Computed values

[r2SCAN-L] Sr2Ti3O8 (space group C2/m), Ta substituting for Ti (site 2 of 2), 1 in 6 (remark: doubtful: it includes the strain energy of another functional's geometry): substitution energy = 1.13 eV
[BEEF-vdW] TaCo7 (space group Fm-3m), point defect Mo_Ta, 1/4 substitution (remark: doubtful: it includes the strain energy of another functional's geometry): substitution energy = 0.74 eV
[MACE-MPA-0 (machine-learned potential)] La2Pt4Ga3Al (space group P-4m2), point defect Ba_La, 1/8 substitution: substitution energy = 1.23 eV
[r2SCAN] V3Fe (space group Pm-3n), point defect Cr_Fe, 1/8 substitution: substitution energy = 0.59 eV
[PBEsol] CrTi2Ge2 (space group P4/mbm), Ta substituting for Ti, 1 in 12: substitution energy = 0.74 eV
[HSE06] CaSb (space group P-62m), point defect Cd_Sb (site 2 of 2), 1/18 substitution (remark: doubtful): substitution energy = 1.13 eV
[PBEsol] Ti3Mo3Al2 (space group R32), W substituting for Mo, 1 in 12: substitution energy = 0.27 eV
[r2SCAN+rVV10] Zr3Ti3NbN7 (space group Cm), point defect C_N (site 1 of 7), 1/21 substitution: substitution energy = 1.63 eV
[r2SCAN] Zr2CuP (space group Amm2), point defect Ag_Cu, 1/7 substitution: substitution energy = 1.15 eV
[WC] CoPd3Si4 (space group Pm), point defect Ni_Co, 1/4 substitution (remark: doubtful: it includes the strain energy of another functional's geometry): substitution energy = 0.14 eV
[r2SCAN] MnSn2 (manganese distannide) (space group I4/mcm), point defect Nb_Mn, 1/8 substitution (remark: doubtful): substitution energy = -0.20 eV
[r2SCAN+rVV10] Ag2InGaSe2Te2 (space group C2), point defect Sb_Se, 1/8 substitution (remark: doubtful: it includes the strain energy of another functional's geometry): substitution energy = 1.54 eV
[LDA] H6AlO4I (space group C2/c), point defect Sn_Al, 1/4 substitution (remark: doubtful: it includes the strain energy of another functional's geometry): substitution energy = 6.26 eV
[r2SCAN] Ag3AsO4 (silver orthoarsenate) (space group R3c), point defect P_O (1-fold site), 1/16 substitution: substitution energy = 2.30 eV
[r2SCAN] NaCdSb (space group P4/nmm), point defect Al_Cd, 1/8 substitution (remark: doubtful): substitution energy = 0.59 eV
[PBEsol] Zr3V3C (space group Fd-3m), B substituting for C, 1 in 4: substitution energy = 1.15 eV
[r2SCAN] Ta2GaC MAX phase (space group P63/mmc), Sb substituting for Ga, 1 in 8 (remark: doubtful): substitution energy = 1.24 eV
[PET-OMAD-S (machine-learned potential)] Cu2GeTe3 (copper germanium telluride) (space group Cm), point defect Be_Ge, 1/5 substitution: substitution energy = -0.42 eV
[PBEsol] Zr5NiSb3 (space group P63/mcm), point defect Au_Ni, 1/4 substitution: substitution energy = -0.18 eV
[PET-OMat-S (machine-learned potential)] β-NaFeO2-type magnesium silicon nitride, point defect Pt_Si, 1/8 substitution: substitution energy = 7.90 eV
[LDA] ZrSn2Se6 (space group P-3m1), point defect Cl_Se (site 3 of 3), 1/24 substitution: substitution energy = -1.01 eV
[r2SCAN+SOC] orthorhombic perovskite potassium metaniobate, point defect Ba_K, 1/6 substitution: substitution energy = -2.14 eV
[PET-MAD-S 1.6 (machine-learned potential)] Ir7Cu (space group Fm-3m), Au substituting for Cu, 1 in 4: substitution energy = 0.97 eV
[LDA] Ga2Al2AsSb3 (space group P-4m2), point defect In_Ga, 1/8 substitution (remark: doubtful: it includes the strain energy of another functional's geometry): substitution energy = 0.14 eV